First-principles data

r2SCAN+rVV10 gives SrAlSi5O2N7 [P1] a theoretical density of 3.30 g/cm^3, a decomposition energy ΔEd (compound minus competing phases) of 30 meV per atom and a cohesion energy of 6.11 eV atom⁻¹. r2SCAN+DMFT at 600 K with a fixed double counting, paramagnetic gives Mn2AlC [P63/mmc] (double counting: fixed, bands: r2scan, kelvin: 600) a DMFT gap in the paramagnetic phase of 0.0 eV and a largest DMFT instantaneous local moment m_inst along the spin quantisation axis of 2.24 Bohr magnetons. r2SCAN meta-GGA gives the (11-22) facet of B5C2N5 [P3m1] (remark: may be polar) a surface formation energy of 3.46 J m⁻². r2SCAN meta-GGA predicts that Fe6SnSb [P-6m2] has a largest atom-resolved magnetic moment of 2.77 Bohr magnetons, a net magnetization of 1.64 T, an abs(P(EF)) of 44 % and an energy by which FM order is favored over the best competing order of 52 meV per magnetic atom.